DFT results

We ran HSE06 on K_Ga in ordered Ga0.5Al0.5Sb [P-4m2, No. 115] (an ordered alloy) and found that its minimum K–Sb interatomic distance in charge state 0 is 3.07 Å, its distance of the K atom from the lattice site, charge 0 is 1.10 Å, its minimum K–Sb interatomic distance in charge state -1 is 3.11 Å, its distance of the K atom from the lattice site, charge -1 is 1.21 Å, its minimum K–Sb interatomic distance in charge state -2 is 3.10 Å and its distance of the K atom from the lattice site, charge -2 is 1.21 Å.
We ran HSE06 on K_Al in AlSb (remark: this charge state isn't settled) and found that its minimum K–Sb interatomic distance in charge state +1 is 3.15 Å and its distance of the K atom from the lattice site, charge +1 is 1.43 Å.